{"compound": "InGaZnO4 in the amorphous phase", "system": "O atom (bonded to 1 Ga and 2 Zn; 3.61 Å from the defect) at an O vacancy (charge +2; the missing O was bonded to 1 In, 1 Ga and 1 Zn; nearest metals Zn at 2.3 Å, In at 2.6 Å, Ga at 2.7 Å, Zn at 3.2 Å and In at 3.4 Å)", "method": "DFT-r2SCAN", "remark": "not checked against measurements; a learned potential made the glass; without the cell's charged background, about 0.2 eV higher per unit of positive charge; with the core hole its sign may differ", "initial-state O 1s binding energy relative to the average for oxygen in the defect-free film [eV]": -0.43, "initial-state contribution to the O 1s binding energy shift, referenced to the same atom with no defect present [eV]": -0.23}